Calculated properties

TiIrRh (P2/c), 2 + 2 superlattice; PBEsol; formation energy -0.71 eV per atom
Al2SeSCl2 (Pm); CAM-B3LYP; theoretical band gap 7.68 eV
YPtPdIn (P6_3mc); r2SCAN; density of states within about 0.4 eV of the Fermi level 0.512 states/eV per atom
La4Zn2Al (R-3m); TM (remark: doubtful: it includes the strain energy of another functional's geometry); formation energy -0.17 eV per atom
Li2Lu2Pd2SiGe (R3m), 1 + 1 superlattice; HSE06; mean electron effective mass 0.32 electron masses
Mn4Fe2Pb3Ge3 (Pmmm), 1 + 1 superlattice; MGGAC; net magnetic moment 1.32 μB per atom
LaFI2, 2D form, two layers, turned 180°, I over F; HSE06+D3; electron affinity 3.36 eV
InBi (indium bismuthide) (P2/m), 3 + 3 superlattice; r2SCAN (remark: doubtful); density of states within about 0.4 eV of the Fermi level 0.424 states/eV per atom
Ru2Co2Cu2AlGa (P4mm), 1 + 1 superlattice; PBEsol+DMFT; largest lasting moment of a d shell in the paramagnet 0.584 μB; largest instantaneous moment of a d shell 1.530 μB; mass enhancement of the quasiparticles 1.649
ZnCoPd6 (P-6m2), 1 + 1 superlattice; HSE06; theoretical band gap 0.00 eV
Co4Ag2AlSn (P4/mmm), 1 + 1 superlattice; MACE-MPA-0 (machine-learned potential) (remark: doubtful: it relaxed to a cell whose proportions differ from the given one's by over 8%); volume 13.9 Å³ per atom
AuSn2 (Fm-3m); r2SCAN; formation energy -0.03 eV per atom [observed: AuSn2 (Pbca): formation enthalpy -10.14 kcal/mol (298.15 K)]
Au2Al (Pnma); OFR2; theoretical band gap 0.00 eV [observed: Au2Al (phase not stated): band gap 0 eV (metallic, no gap)]
Pb2HfZrO6 (Amm2), 2 + 2 superlattice; PBEsol; volume 14.3 Å³ per atom
BaAg2Sb2 (I4/mmm); r2SCAN; formation energy -0.56 eV per atom
Pt3Cu2 (R-3m); HISS; volume 14.0 Å³ per atom
WRu2In (Fm-3m); v2-sregTM; density of states within about 0.4 eV of the Fermi level 1.192 states/eV per atom
V5Ru (Cmmm); PET-MAD-S 1.6 (machine-learned potential); bulk modulus 157 GPa
CaTlSCl, 2D form, two layers, turned 180°, Tl over S; rev-vdW-DF2 (remark: doubtful); ionization potential 7.11 eV
Ti3Sn (Pm-3n); PBEsol; density of states within about 0.4 eV of the Fermi level 1.500 states/eV per atom
Sr2HgSn (P4/mmm); PET-MAD-S 1.6 (machine-learned potential); formation energy -0.74 eV per atom
ZrSnSe2S2 (P-4), 2 + 2 superlattice; PBEsol; elastic Debye temperature 132.4 K
D03 triiron aluminide; AM05; theoretical band gap 0.00 eV [observed: band gap 0 eV (metallic, no gap)]
U2SbAsSe2 (P2_1/m), 2 + 2 superlattice; LDA; net magnetic moment 0.79 μB per atom